Calculations on a (10-11)-oriented PdTl2F6 surface (space group P-3m1, #164) (10.4-Å-thick slab) with GGA-PBEsol yield a surface formation energy of 0.13 J/m^2.
With OFR2, we obtain for molybdenum at the titanium position (11-fold site) in Ti2As (space group P31m, #157) (site fraction 1/18) a DOS within ~0.4 eV of EF of 0.835 states/eV per atom.
Calculations on niobium at the tantalum position (site 1 of 2) in Ta3PbS6 (space group P6_3/mcm, #193) (site fraction 1/12) with rev-vdW-DF2 (remark: doubtful: it includes the strain energy of another functional's geometry) yield a substitutional energy of -0.18 eV.
With HSE, we obtain for a neutral hydrogen monovacancy in RbHS (space group P2_1/m, #11) (periodic cell with 36 atoms) a calculated largest gap near EF of 2.609 eV, a calculated energy gap between occupied and unoccupied states of 1.703 eV and a net μ_spin per cell of 1 μ_B.
With DFT-LDA, we obtain for Al4GaN3As2 (space group P1) (remark: doubtful) a directional harmonic mean hole mass ⟨1/mh*⟩⁻¹ of 1.485 m_e.
Calculations on a (100)-oriented YTaGe surface (space group P4/nmm, #129) (6.0-Å-thick slab) with GGA-PBEsol yield a WF of 3.77 eV.
Calculations on a sheet of HfTa2TiSe8 (space group Cm) (1 layer) with DFT-LDA yield a calculated Eg of 0.00 eV.
Calculations on a neutral titanium-on-yttrium antisite in YTiGe (space group I4/mmm, #139) (periodic cell with 30 atoms) with r2SCAN+D3(BJ)-ATM yield a DOS within ~0.4 eV of EF of 0.521 states/eV per atom, a spin polarization P close to the Fermi level of 19.28 %, a net μ_spin per cell of 18.81 μ_B and a largest local magnetic moment (spin contribution) of 1.227 μ_B.
Calculations on a (010)-oriented TiMoAl2 surface (space group Imm2, #44) (12.6-Å-thick slab) with r²SCAN yield a WF of 4.32 eV.
Calculations on SrAg3Ga (space group I4mm, #107) with HISS yield a calculated Eg of 0.00 eV.
With optPBE-vdW, we obtain for YScTe3 (space group P2_1/m, #11) (remark: doubtful) an effective mass of electrons of 0.64 m_e.
With r²SCAN, we obtain for a (010)-oriented BaGaSnSb3 surface (space group P2_1/m, #11) (9.0-Å-thick slab) an EA of 4.01 eV.
Calculations on zirconium at the lanthanum position in LaO2 (space group Immm, #71) (site fraction 1/10) with r2SCAN-L yield a net μ_spin per cell of 1 μ_B and a largest local magnetic moment (spin contribution) of 0.291 μ_B.
Calculations on aluminum at the indium position (site 1 of 4) in In4Te2SeS (space group R3m, #160) (site fraction 1/16) with PET-OMat-S+D3(BJ) (machine-learned potential) yield a substitutional energy of -0.15 eV.
Calculations on a two-dimensional crystal of MnSn2O2Cl2 with r2SCAN+rVV10 yield an ionization potential of 5.36 eV.
With r²SCAN, we obtain for a (101)-oriented CoNi4Cu surface (space group P4/mmm, #123) (7.2-Å-thick slab) a DOS within ~0.2 eV of EF of 0.970 states/eV per atom, a spin polarization P close to the Fermi level of -68.92 % and a largest local magnetic moment (spin contribution) of 2.072 μ_B.